Calculated properties

optB88-vdW on rev-vdW-DF2 geometries run on bare rutile TiO2(110), ordered monolayer of the thiol C11H24S (R-SH → RS* + H*, R = undecyl, H* on a surface anion) (remark: not checked against measurements; sensitive to the slab's thickness; a small difference, which magnifies errors; at one density or more, protons moved, so the layer isn't quite the equation's product) finished: reaction energy per added molecule (on going from 2.61 to 3.49 per nm², negative if favourable) = -2.0 eV